{"formula": "non-crystalline InGaZnO4 formed by cooling at 3 kelvin per picosecond", "case": "O atom (bonded to 2 Ga and 2 Zn at 1.90 to 2.18 Å), defect-free, quenched sample 3", "xc": "r2SCAN with semicore states", "remark": "such values missed their lab check; a learned potential made the glass", "quadrupole coupling C_Q of ¹⁷O [MHz]": 3.99}